We ran r²SCAN on scandium cobalt aluminum germanide (Sc2CoAl4Ge2) in I4/mmm (-3.6% equibiaxial strain in (100), other strain components zero) (remark: doubtful) and found that its elastic strain energy is 40.29 meV per atom.

We ran r2SCAN+SOC on Hf6P2As in P-62m and found that its atomic volume is 18 Å³ per atom.

We ran N12 on potassium uranium fluoride (KUF6) in R-3 and found that its lowest optical phonon frequency at Γ (imaginary shown as negative) is 53.75 1/cm.

When GeSi13 in Cm (-1.6% axial strain in the [010] direction) is calculated with GGA-PBEsol (remark: doubtful: the gap is so narrow that the bands may be inverted), the hole effective mass (harmonic mean over directions) is 0.213 m_e.

We ran TM on intermetallic Rb2In2PbSn in P4mm and found that its real refractive index (589 nm) is 3.444, its real refractive index (193 nm) is 0.382 and its imaginary part of the refractive index at 193 nm is 1.269.

We ran GGA-PBEsol on PdAs2O6 in P-31m (+1% biaxial strain in the (10-10) plane) and found that its atomic volume is 11 Å³ per atom.

We ran GGA-PBEsol on Sc2AlSb in Cmcm (on the lattice of Sc2SnSb) and found that its N(E) within ~0.2 eV of EF is 0.600 states/eV per atom, its G_VRH is 29.48 GPa, its E_Hill is 75.44 GPa, its Hill-averaged Poisson ratio is 0.279, its isotropic aggregate VP is 4.808 km s⁻¹ and its aggregate shear-wave velocity VS is 2.660 km s⁻¹.

We ran r²SCAN on intermetallic FeCo5Pd in R3m (-0.8% axial strain in the [11-20] direction) and found that its total magnetic moment per atom is 1.7 μB/atom.